At the r2SCAN on HSE06 geometries level, a defect pair of magnesium at the boron position and a nitrogen-on-boron antisite defect (Mg<sub>B</sub>–N<sub>B</sub>) in hexagonal boron nitride (at the measured lattice, charge 0, spin 1/2, about C1 symmetry, nucleus: B with 3 N at 1.44 to 1.47 Å, 2.46 Å from the atom with the most spin) shows a ¹¹B nuclear quadrupole coupling eQV_zz/h of 3.36 MHz and an atomic spin population (Voronoi partitioning) of 0.045 electrons.